| formula | space group | functional | result |
|---|---|---|---|
| La2PdSi | Amm2 | SevenNet-0 (machine-learned potential) | shear modulus (Hill average) 14.75 GPa; Young's modulus (Hill average) 41.01 GPa; Poisson's ratio (Hill average) 0.391; longitudinal speed of sound in a polycrystal 3.554 km/s; transverse speed of sound in a polycrystal 1.507 km/s; elastic Debye temperature 170.4 K |
| ZnRb2GeS4 | I-42m, tetragonal | PET-OMAD-S (machine-learned potential) | shear modulus (Hill average) 15.91 GPa; Young's modulus (Hill average) 39.95 GPa; elastic constant C11 47.68 GPa; elastic constant C12 12.18 GPa; elastic constant C13 7.87 GPa; elastic constant C33 105.9 GPa |
| LiYNa2I5Br | P1, triclinic | PET-OMat-S (machine-learned potential) | shear modulus (Hill average) 5.89 GPa; Young's modulus (Hill average) 14.78 GPa; Poisson's ratio (Hill average) 0.256; longitudinal speed of sound in a polycrystal 2.206 km/s; transverse speed of sound in a polycrystal 1.263 km/s; elastic Debye temperature 123.7 K |
| intermetallic MgCu2In | P4/mmm, tetragonal | PET-OMat-S (machine-learned potential) | shear modulus (Hill average) 31.77 GPa; Young's modulus (Hill average) 83.79 GPa; elastic constant C11 138.2 GPa; elastic constant C12 33.41 GPa; elastic constant C13 66.33 GPa; elastic constant C33 87.91 GPa |
| potassium gold chloride (KAuCl2) | P6_3/mmc, hexagonal | DFT (PBEsol) | shear modulus (Hill average) 1.45 GPa; Young's modulus (Hill average) 4.15 GPa; elastic constant C11 11.55 GPa; elastic constant C12 7.51 GPa; elastic constant C13 10.70 GPa |
| intermetallic Mg3ZrTi2Pd6 | Immm, orthorhombic | PET-MAD-S 1.6 (machine-learned potential) | shear modulus (Hill average) 29.94 GPa; Young's modulus (Hill average) 82.58 GPa; highest zone-centre vibration of the computed cell 290.9 cm⁻¹; energy of mixing from MgZrPd2 and MgTiPd2 in the Fm-3m structure 2.867 meV/atom; Poisson's ratio (Hill average) 0.379; longitudinal speed of sound in a polycrystal 4.481 km/s |
| MoTiCN | R-3m, rhombohedral | PET-OMAD-S (machine-learned potential) | shear modulus (Hill average) 106.6 GPa; Young's modulus (Hill average) 281.6 GPa; elastic constant C11 361.6 GPa; elastic constant C12 147.9 GPa; elastic constant C13 248.2 GPa; elastic constant C33 422.8 GPa |
| cadmium mercury magnesium sulfide (Cd2HgMgS4) | Pmm2, orthorhombic | PET-OMat-S (machine-learned potential) | shear modulus (Hill average) 17.58 GPa; Young's modulus (Hill average) 47.45 GPa; Poisson's ratio (Hill average) 0.350; longitudinal speed of sound in a polycrystal 4.024 km/s; transverse speed of sound in a polycrystal 1.934 km/s; elastic Debye temperature 219.8 K |
| rubidium potassium bismuth fluoride (RbKBi2F8) | C2/m, monoclinic | DFT (PBEsol) | shear modulus (Hill average) 22.34 GPa; Young's modulus (Hill average) 57.89 GPa; Poisson's ratio (Hill average) 0.295; longitudinal speed of sound in a polycrystal 3.756 km/s; transverse speed of sound in a polycrystal 2.024 km/s |
| Hf3ZrO8 | P1 | MACE-MPA-0 (machine-learned potential) | shear modulus (Hill average) 88.55 GPa; Young's modulus (Hill average) 231.7 GPa; highest zone-centre vibration of the computed cell 711.5 cm⁻¹; energy of mixing from HfO2 and ZrO2 in the P21/c structure 1.254 meV/atom; Poisson's ratio (Hill average) 0.308; longitudinal speed of sound in a polycrystal 6.032 km/s |
| beryllium cadmium zinc selenide (Be2CdZn3Se6) | P3m1, trigonal | PET-OMat-S (machine-learned potential) | shear modulus (Hill average) 28.27 GPa; Young's modulus (Hill average) 72.92 GPa; elastic constant C11 91.99 GPa; elastic constant C12 40.34 GPa; elastic constant C13 32.81 GPa; elastic constant C33 127.5 GPa |
| AgKPo | P4/nmm, tetragonal | PET-MAD-S 1.6 (machine-learned potential) | shear modulus (Hill average) 9.91 GPa; Young's modulus (Hill average) 26.07 GPa; elastic constant C11 43.23 GPa; elastic constant C12 8.07 GPa; elastic constant C13 18.71 GPa; elastic constant C33 35.17 GPa |
| Cd7S5Te2 | R3m | DFT (PBEsol) | shear modulus (Hill average) 15.56 GPa; Young's modulus (Hill average) 42.53 GPa; elastic constant C11 78.84 GPa; elastic constant C12 42.31 GPa; elastic constant C13 37.53 GPa; elastic constant C33 86.69 GPa |
| Pb2SSe | R-3m, rhombohedral | r2SCAN meta-GGA | shear modulus (Hill average) 30.75 GPa; Young's modulus (Hill average) 77.71 GPa; elastic constant C11 93.69 GPa; elastic constant C12 29.18 GPa; elastic constant C13 41.81 GPa |
| TlPN2 | Fd-3m, cubic | DFT (PBEsol) | shear modulus (Hill average) 101.4 GPa; Young's modulus (Hill average) 257.5 GPa; elastic constant C11 265.6 GPa; elastic constant C12 146.0 GPa; elastic constant C44 144.5 GPa |
| zirconium nickel silicide (ZrNiSi4) | R-3m, rhombohedral | PET-OMAD-S (machine-learned potential) | shear modulus (Hill average) 69.33 GPa; Young's modulus (Hill average) 177.0 GPa; elastic constant C11 202.9 GPa; elastic constant C12 97.19 GPa; elastic constant C13 79.82 GPa; elastic constant C33 275.9 GPa |
| B2GaAl2N5 | I-4m2, tetragonal | DFT (PBEsol) | shear modulus (Hill average) 159.8 GPa; Young's modulus (Hill average) 394.9 GPa; elastic constant C11 505.3 GPa; elastic constant C12 50.84 GPa; elastic constant C13 169.0 GPa |
| CaP2N4 | Cc, monoclinic | PET-OMat-S (machine-learned potential) | shear modulus (Hill average) 62.91 GPa; Young's modulus (Hill average) 157.2 GPa; Poisson's ratio (Hill average) 0.249; longitudinal speed of sound in a polycrystal 7.753 km/s; transverse speed of sound in a polycrystal 4.479 km/s; elastic Debye temperature 647.4 K |
| Y3SiC | Pm-3m | SevenNet-l3i5 (machine-learned potential) | shear modulus (Hill average) 49.60 GPa; Young's modulus (Hill average) 124.1 GPa; elastic constant C11 163.3 GPa; elastic constant C12 42.96 GPa; elastic constant C44 43.57 GPa; Poisson's ratio (Hill average) 0.251 |
| intermetallic LiNbOsSn | F-43m, cubic | MACE-MPA-0+D3(BJ) (machine-learned potential) | shear modulus (Hill average) 74.78 GPa; Young's modulus (Hill average) 201.5 GPa; elastic constant C11 279.9 GPa; elastic constant C12 189.6 GPa; elastic constant C44 104.8 GPa; Poisson's ratio (Hill average) 0.347 |
| In5PAs4 | R3m, rhombohedral | DFT (PBEsol) | shear modulus (Hill average) 27.34 GPa; Young's modulus (Hill average) 70.80 GPa; elastic constant C11 99.82 GPa; elastic constant C12 39.56 GPa; elastic constant C13 33.10 GPa; elastic constant C33 106.6 GPa |
| Hf4NiAl | I422 | PET-OMat-S (machine-learned potential) | shear modulus (Hill average) 24.23 GPa; Young's modulus (Hill average) 67.70 GPa; elastic constant C11 147.7 GPa; elastic constant C12 103.9 GPa; elastic constant C13 90.25 GPa; elastic constant C33 127.5 GPa |
| InB4NAs4 | R3m, rhombohedral | PET-MAD-S 1.6 (machine-learned potential) | shear modulus (Hill average) 90.37 GPa; Young's modulus (Hill average) 218.6 GPa; elastic constant C11 269.0 GPa; elastic constant C12 54.95 GPa; elastic constant C13 43.63 GPa; elastic constant C33 305.7 GPa |
| intermetallic Au2NiSn | P4/mmm, tetragonal | MACE-MPA-0 (machine-learned potential) | shear modulus (Hill average) 15.84 GPa; Young's modulus (Hill average) 45.38 GPa; elastic constant C11 139.9 GPa; elastic constant C12 111.0 GPa; elastic constant C13 95.49 GPa; elastic constant C33 127.5 GPa |